First-principles data

Sn3SiGe4 (P-43m) by DFT (PBEsol) => cell volume per atom 27.6 Å3/atom
TiSe (Pnma), (100) surface, 6.4 Å film by DFT (PBE) => average DOS within approximately ±0.2 eV of the Fermi level 0.881 states/eV per atom
TiNbGe4 (F222), Ta substituting for Nb, 16.7% Ta by r2SCAN meta-GGA => average DOS within approximately ±0.4 eV of the Fermi level 0.330 states/eV per atom
YGaAl₂O₆ (No. 155) by SevenNet-0 (machine-learned potential) => cell volume per atom 10.6 Å3/atom
ordered InGa₀.₅Al₀.₅O₃ (No. 146), Sn_Al, 1 in 4 by DFT (PBE) => energy of substitution 4.30 eV
ScCu₂InO₄ (No. 164), under -1% of biaxial strain in the (0001) plane by DFT-LDA => theoretical largest energy gap near the Fermi level 0.618 eV, theoretical electronic gap between occupied and empty levels 0.618 eV
2H-tungsten(IV) telluride, atomically thin sheet, 1 layer by vdW-DF-cx => formation enthalpy 0.03 eV per atom
ordered Hf₀.₅Zr₀.₅SeTe (No. 10) by PBE+D3(BJ) => a 6.413 angstrom, cell parameter along the b axis 3.759 angstrom, c-axis length 6.595 angstrom, mass density 7.134 g/cm^3, mean NN distance 2.741 angstrom, β (conventional cell) 91.77 °
(100)-oriented Fe₂PtPd surface (No. 139), 7.6 Å film by DFT (PBEsol) => WF 4.86 eV
InSn (No. 12) by DFT (PBEsol) => separation of the closest pair of atoms 3.286 angstrom
TaN, (11-20) film, about 7 Å thick, with V for the outermost Ta by r2SCAN meta-GGA => total magnetic moment per atom 0.37 μB/atom
(100)-oriented dinickel silicide surface (No. 62), 7.5 Å film by DFT (PBE) => WF 4.67 eV [experiment: Ni2Si (Pnma): work function 4.94 eV]
TaNb₂P₃ (No. 187), Hf_Nb, 1 in 8 by PET-OMat-S (machine-learned potential) => energy of substitution -0.38 eV
ordered Ge₀.₇₅Si₀.₂₅ (No. 31) by GFN1-xTB (tight binding) => cell volume per atom 23.7 Å3/atom
IrPtSi₂, (100) surface slab, about 7 Å thick (on the ordered crystal's own axes), with Ni for the outermost Ir by HSE06 hybrid DFT => theoretical VBM–CBM gap 0.00 eV
(100)-oriented In₂GaP₃ surface (No. 119), 10.1 Å film by SCAN => E_vac − E_CBM 4.20 eV
W₂MoVS₈ (No. 25), Sb_W (site 1 of 2), 1 in 4 by PBE+D3(BJ) => average DOS within approximately ±0.4 eV of the Fermi level 0.371 states/eV per atom
In₂PBi (No. 160) by DFT (PBEsol) => a 4.418 angstrom, c-axis length 22.03 angstrom, mass density 6.281 g/cm^3, mean NN distance 2.637 angstrom, separation of the closest pair of atoms 2.542 angstrom
VMnCrAlO6 (R3) by PBE+U => largest local spin magnetic moment μ_spin 4.450 μ_B
ScAlN2 (P4/mmm), under +2% of biaxial strain in the (001) plane by DFT (PBE) => theoretical largest energy gap near the Fermi level 0.755 eV, theoretical electronic gap between occupied and empty levels 0.755 eV
(010)-oriented TiNbSi₄ surface (No. 38), 3.6 Å film by PET-MAD-S 1.6 (machine-learned potential) => specific surface energy 2.10 J/m²
ordered In₀.₅Al₀.₃₇₅Ga₀.₁₂₅P₀.₇₅As₀.₂₅ (No. 6) by MACE-MPA-0+D3(BJ) (machine-learned potential) => G_VRH 28.98 GPa, polycrystalline Young's modulus (Hill) 77.39 GPa, Γ-point frequency of the computational cell's topmost phonon branch 427.1 cm⁻¹, energy relative to the composition-weighted average of In₂Ga₂P₃As and In₂Al₂P₃As in their R3m forms 0.926 meV/atom
epsilon-HfH2 (I4/mmm) by r2SCAN meta-GGA => a 3.457 angstrom, c-axis length 4.299 angstrom [experiment: a = 4.882 Å (tetragonal, 298 K, face-centred tetragonal cell)]
BaH₂GeO₄ (No. 122) by LAK (remark: doubtful) => harmonic average of the effective mass of holes over crystal directions 4.565 m_e